Simulation summary

According to r²SCAN, an O atom (bonded to 4 Zn at 1.93 to 1.95 Å) in amorphous oxide with a metal composition of In:Ga:Zn = 1:3:6 (defect-free, melt-quenched sample 6) (remark: such values missed their lab check; a learned potential made the glass) has a quadrupole coupling C_Q of ¹⁷O of -1.26 MHz and a field-gradient asymmetry η of 0.29.

According to rev-vdW-DF2, an adatom of oxygen on the IrSi(011) surface terminated by silicon atoms (axes b < a < c, the most weakly bound atom of an adsorbed layer of 10.2 O atoms/nm² (8 per cell), with the others left on the surface, most stable site) (remark: the layer reconstructs the surface, and other reconstructions may be lower) has a vibrational frequency of O in the fixed host (lowest of three modes) of 261 cm⁻¹, a vibrational frequency of O in the fixed host (middle of three modes) of 591 cm⁻¹ and a vibrational frequency of O in the fixed host (highest of three modes) of 661 cm⁻¹.

According to PBEsol (partly with r2SCAN force constants) + T-matrix and Boltzmann transport, a magnesium interstitial defect (Mg_i) in zinc-blende gallium(III) antimonide (space group F-43m) (defect charge +2, concentration 1e20 cm⁻³, carrier-phonon scattering not included) (remark: the same calculation in r2SCAN missed its lab check on dopants that give free carriers; the defect's scattering is probably a little low; the host's gap nearly or wholly closes in this functional) has a lattice thermal conductivity at 200 K of 35.2 W/(m K), a lattice thermal conductivity at 400 K of 17.1 W/(m K) and a lattice thermal conductivity at 600 K of 10.6 W/(m K).

According to HSE06 ΔSCF on r2SCAN+rVV10 geometries, a C atom (in C5H9O2; bonded to 3 H and C; one of 3 alike) of reacted tBuCOOH (split into C5H9O2 (on Hf) and H (on O)) on OH-terminated m-HfO2(-111) (terminal OH: 2.3 nm⁻², bridging OH: 2.3 nm⁻²) (adsorbed at a surface density of 0.76 × 10¹⁴ per cm²) (remark: not checked against measurements; other products may be lower) has a core-level C 1s binding-energy shift (relative to C bonded to 3 H and C in gaseous tBuCOOH, a mean over 3 such atoms) of -0.57 eV.

At the r²SCAN level, an O atom (bonded to 4 Zn; 1.80 Å from the defect) at interstitial H (charge -1; as a hydroxyl; nearest metals Zn at 2.5 Å, Zn at 2.5 Å, Zn at 2.6 Å, Zn at 2.7 Å and In at 2.9 Å) in In-Zn-O in the amorphous phase (In:Zn at. ratio 1:5) (remark: not checked against measurements; a learned potential made the glass; it may ionize in a larger cell; metals trap two of the electrons, and in HSE06 such forms are almost never as stable as charge +1; includes a lasting rearrangement of the glass; without the cell's charged background, about 0.2 eV higher per unit of positive charge; with the core hole its sign may differ) shows an initial-state O 1s binding-energy shift (relative to its element's mean in the defect-free film) of 0.13 eV and an initial-state O 1s binding-energy shift (relative to the same atom without the defect) of 0.13 eV.

At the DD-PBE0 on HSE06 geometries level, a magnesium–vacancy defect pair (Mg_Al–v_Al) in w-aluminium nitride (charge 0, spin 1, about Cs symmetry, nucleus: Al with 4 N at 1.87 to 1.88 Å, 5.11 Å from the atom with the most spin, mean of 2 alike) (remark: the ground state is unsure; may be spin-contaminated) shows a quadrupole coupling eQVzz/h of ²⁷Al of 2.96 MHz and a net spin on the atom (in its Voronoi cell) of 0.001 electrons.

At the RPBE//r2SCAN+rVV10 level, the reaction O(surface) + Br2(g) → 2 Br(surface) + 1/2 O2(g) on surface obtained from bare rutile SnO2(110) by removing 2.3 O per nm² and incorporating 2 Br for every O lost (lateral cell area of 1.29 nm²) (remark: not checked against measurements; sensitive to the slab's thickness) shows a mean reaction energy (from zero up to this coverage) of 0.00 eV.

At the r²SCAN level, an O atom (of a hydroxyl; neighbours Ga at 1.87 Å (which has 4 O), Ga at 2.15 Å (5 O), In at 2.34 Å (6 O); H at 0.995 Å; 1.0 Å from the defect) at interstitial H (charge +1; as a hydroxyl; nearest metals Ga at 2.2 Å, Zn at 2.4 Å, Ga at 2.7 Å, In at 2.8 Å and In at 2.9 Å) in amorphous oxide with a metal composition of In:Ga:Zn = 1:4:1 (remark: not checked against measurements; a learned potential made the glass; without the cell's charged background, about 0.2 eV higher per unit of positive charge; with the core hole its sign may differ) shows an initial-state O 1s binding-energy shift (relative to its element's mean in the defect-free film) of 1.19 eV and an initial-state O 1s binding-energy shift (relative to the same atom without the defect) of 1.47 eV.

At the PBE0-D3(BJ)/SMD//B3LYP-D4 level, the wet-etch step in which aqueous OH⁻ and N(CH3)4⁺ together break the Ge-Si bond of the SiGe model GeH(OH)2-SiH3 (with 3 extra water molecules treated explicitly, 1 mol L⁻¹ preassembled etchant, via an associative pathway) (remark: this method missed its lab check) shows a Gibbs energy of the product complex relative to the separated reactants (25 °C) of -13.0 kJ/mol.

At the HSE06 level, an O vacancy near the interface of amorphous HfO2 on amorphous In2O3 (5.4 Å into the amorphous HfO2 from interface 1, at a site bonded to 2 Hf) (remark: one site in one model; one charge is only metastable; a nearby site is lower; a lower state of another sort isn't counted; not converged with the cell's size; a lower structure may be missing; this method missed its lab check) shows a transition level above valence band of amorphous In2O3 (+2/+1) of 3.68 eV, a transition level below conduction band of amorphous In2O3 (+2/+1) of -1.65 eV, a transition level above valence band of amorphous HfO2 (+2/+1) of 3.94 eV, a transition level below conduction band of amorphous HfO2 (+2/+1) of 1.61 eV, a transition level above valence band of amorphous In2O3 (+2/0) of 3.33 eV and a transition level below conduction band of amorphous In2O3 (+2/0) of -1.29 eV.

At the B2GP-PLYP-D3(BJ)//ωB97X-D3(BJ) level, the gas-phase dissociative ionization e⁻ + Hf(NMe2)3(OAc) → Hf(NMe2)3⁺ + OAc + 2 e⁻ (remark: not checked against measurements) shows a thermochemical threshold energy at 0 K of 11.12 eV.

According to r2SCAN+rVV10, a single Zr adatom on bare NiSi(010), in the setting Pnma, whose b is the shortest axis (remark: this method missed its lab check on metal adatoms; the adatom is metastable, as it's lower once it enters or rearranges the surface; the thin slab distorts; the surface is metastable, as it has a lower form) has an adsorption energy from the free atom (negative if bound) of -6.828 eV.

According to r2SCAN+rVV10//rev-vdW-DF2, the dissociation of adsorbed CH3CH(CH3)OH into adsorbed CH3C(CH3)OH and H on Pt(111) (remark: not checked against measurements) has a reaction energy (each species adsorbed separately) of -0.39 eV.

At the r²SCAN level, wurtzite-structure GaN containing 8.33 at.% beryllium and 8.33 at.% silicon relative to total cations (fully relaxed, one Ga40Be4Si4N48 SQS, uniform switching through the layered hexagonal (P6_3/mmc) structure) (remark: not checked against measurements) shows a switching barrier of 463.3 meV per formula unit, an energy of the reversed state relative to the start, with the dopants left in place of -2.0 meV per formula unit and a spontaneous polarization (half the charge switched along c) of 137.1 μC/cm².

At the r²SCAN level, In at the Σ5 (210)[001] symmetric tilt grain boundary in fcc Rh (substituting for Rh 2.8 Å from the boundary plane, one solute atom per 0.81 nm²) (remark: this method missed its lab check) shows a segregation energy from a substitutional site in bulk Rh (negative if bound) of -0.16 eV.

At the one-shot HSE06 on r2SCAN+rVV10 orbitals and geometries level, a free-standing Hf0.5Zr0.5O2 slab (parent phase: antipolar orthorhombic Pbca, orientation: (211), cation layers: 5) (uncapped, strained -1.5% along both in-plane axes, Hf and Zr each occupying every other cation plane, face indexed on a 10.0 × 5.2 × 5.1 Å lattice) (remark: not checked against measurements; the k-mesh can miss a band edge) shows an ionisation energy (face with the higher vacuum level) of 7.93 eV, an ionisation energy (face with the lower vacuum level) of 7.87 eV, an electron affinity (face with the higher vacuum level) of 2.64 eV, an electron affinity (face with the lower vacuum level) of 2.58 eV and a calculated band gap (counting any surface states) of 5.29 eV.

According to r²SCAN, a nitrogen–silicon defect pair (N_O–Si_Zn) in wurtzite zinc monoxide (charge +1, Cs symmetry, local vibrational mode: the highest of 10, shared by the defect's N and Si) (remark: its lab check passed, but had no case like this) has an isotope shift of the harmonic wavenumber (³⁰Si in place of ²⁸Si at the defect's Si) of -9.4 cm-1 and an isotope shift of the harmonic wavenumber (¹⁵N in place of ¹⁴N at the defect's N) of -20.7 cm-1.

According to PBEsol on r2SCAN geometries, a nickel interstitial defect (Ni_i) in Ti2AlC (space group P6_3/mmc) (remark: not checked against measurements) has a solution energy (against bulk Ni) of 0.00 eV.

According to r2SCAN+rVV10, a shorted capacitor of polar (Pca21) Hf0.5Zr0.5O2 (111) between Rh(111) electrodes (6 cation planes thick, ordered alloy, fcc Rh strained to fit the film, abrupt single-domain model, polarization counted from cubic fluorite, with 1/2 O removed for each outermost cation at its top interface, polarized toward the top interface, at the interface that the polarization points away from) (remark: not checked against measurements) has an areal density of contacts from the film's Hf to the electrode's Rh of 15.5 per nm², a shortest length of contacts from the film's Hf to the electrode's Rh of 2.96 Å and a mean length of contacts from the film's Hf to the electrode's Rh of 3.39 Å.

At the ωB97M-V/SMD//B3LYP-D4 level, HBr-mediated In–As bond scission in the InAs model cluster In(OH)2(H2O)-AsH2 in water (reactants plus 3 explicit H2O, preformed etchant complex conc. 1 M, incoming group attaches to the metal first) (remark: this method missed its lab check; includes the metal's uptake of water; the metal may hold too few waters) shows an electronic energy of the third transition state relative to the separated reactants (In-As breaks) of -77.2 kJ/mol.

According to r²SCAN, Ga on Mo's site in Mo3Al (space group Pm-3n) (remark: not checked against measurements) has a solution energy (against bulk Ga and bulk Mo) of 1.31 eV.

At the r2SCAN with HSE06 band edges + a polaron self-interaction correction level, sodium incorporated on the beryllium sublattice (Na_Be) in alpha-beryllium monoxide (remark: such peaks were too low in GaN; this method missed its lab check on levels) shows an emission peak if radiative (electron capture at charge 0) of 5.99 eV.

According to B2GP-PLYP-D3(BJ)//ωB97X-D3(BJ), the gas-phase dissociative ionization e⁻ + SbCl2(OtBu) → SbCl2 + OtBu⁺ (rearranged) + 2 e⁻ (remark: not checked against measurements) has a thermochemical threshold energy at 0 K of 9.03 eV.

According to ωB97M-V/SMD//B3LYP-D4, HF-mediated W–O bond scission in the WO3 model cluster WO2(OH)-OWO2OH in water (1 further explicit water, 1 mol/L etchant, metal-first pathway (the new group binds the metal first)) (remark: this method missed its lab check; the vibrations don't confirm a saddle; includes the metal's uptake of water; the metal may hold too few waters; forms with a further bridge, which can be much lower, were left out) has an electronic energy of the second transition state relative to the separated reactants (W-O breaks) of -51.0 kJ/mol.